formula	space group	functional	remark	result
tetragonal AgTlSiSe4	I-4	DFT-PBEsol	-	orientationally averaged effective hole mass (harmonic average) 0.198 m₀; arithmetic mean of the Voigt and Reuss shear moduli 17.51 GPa; VRH-averaged elastic modulus E 44.70 GPa; C11 50.53 GPa; C12 29.35 GPa
orthorhombic ordered Mg0.2Zn0.8Se0.2Te0.8	Imm2	DFT-PBEsol	-	orientationally averaged effective hole mass (harmonic average) 0.238 m₀; arithmetic mean of the Voigt and Reuss shear moduli 20.48 GPa; VRH-averaged elastic modulus E 53.96 GPa; isotropic Poisson ratio (VRH) 0.317; speed of sound (longitudinal, polycrystalline) 3.821 km/s
rhombohedral Rb2CdSnBr6	R3	AM05	-	orientationally averaged effective hole mass (harmonic average) 0.729 m₀
tetragonal NaAgCaSnS4	I-4	DFT-PBEsol	-	orientationally averaged effective hole mass (harmonic average) 1.115 m₀; arithmetic mean of the Voigt and Reuss shear moduli 8.14 GPa; VRH-averaged elastic modulus E 22.91 GPa; C11 54.91 GPa; C12 42.69 GPa
LiNbOsSn	F-43m	DFT-r2SCAN	-	orientationally averaged effective hole mass (harmonic average) 0.479 m₀
trigonal InGaAlN3	P3m1	mBJ	doubtful	orientationally averaged effective hole mass (harmonic average) 0.633 m₀
Sc2AsPO6	R3m	r2SCAN+D3(BJ)-ATM	-	orientationally averaged effective hole mass (harmonic average) 4.582 m₀; highest phonon frequency at q = 0 for the cell used in the calculation 854.7 cm^-1; energy of mixing ΔE_mix (reference states: ScAsO3 and ScPO3, both in space group R3m) 4.145 meV per atom
Sr2Ca2Zn2Bi3As	Cm	HISS	-	orientationally averaged effective hole mass (harmonic average) 0.147 m₀; energy of mixing ΔE_mix (reference states: SrCaZnAs2 and SrCaZnBi2, both in space group Cmc21) 9.463 meV per atom
orthorhombic NaTlSSe	I2_12_12_1	BLYP	doubtful: it relaxed to a cell whose proportions differ from the given one's by over 8%	orientationally averaged effective hole mass (harmonic average) 0.541 m₀
rhombohedral B5P3AsSb	R3m	DFT (LDA)	doubtful: the gap is so narrow that the bands may be inverted	orientationally averaged effective hole mass (harmonic average) 0.343 m₀
orthorhombic Au3NbSe2Te2	Cmm2	SOGGA	-	orientationally averaged effective hole mass (harmonic average) 0.318 m₀
Rb3AuCl2	I4/mmm	DFT-PBEsol	-	orientationally averaged effective hole mass (harmonic average) 0.910 m₀; arithmetic mean of the Voigt and Reuss shear moduli 7.06 GPa; VRH-averaged elastic modulus E 18.18 GPa; C11 23.00 GPa; C12 15.50 GPa
tetragonal BaTiN2	P4/nmm	MS1	-	orientationally averaged effective hole mass (harmonic average) 0.882 m₀
triclinic ordered Zn0.5Hg0.5C2N2Se1.5S0.5	P1	DFT-PBEsol	doubtful	orientationally averaged effective hole mass (harmonic average) 3.033 m₀
Al4PAs3	I-42m	DFT (LDA)	-	orientationally averaged effective hole mass (harmonic average) 0.258 m₀; arithmetic mean of the Voigt and Reuss shear moduli 42.71 GPa; VRH-averaged elastic modulus E 108.6 GPa; C11 117.6 GPa; C12 59.83 GPa
trigonal ordered Cs0.5K0.5AgTe	P-3m1	DFT-r2SCAN	-	orientationally averaged effective hole mass (harmonic average) 0.187 m₀